Compound, Symmetry, Case, Theory, Remark, Surface energy [J/m2]
Zr3Au2N2, R-3m, (10-17) surface, r²SCAN, -, 1.25
AgIn7Ge7O24(SO4), P1, (001) surface, r²SCAN, may be polar, 0.85
Mg3Ni2, Cmmm, "(010) surface, no spin", r²SCAN, -, 0.89
rhombohedral As4Au2La3Tb, "R-3m, no. 166", (10-17) facet, r²SCAN, -, 0.76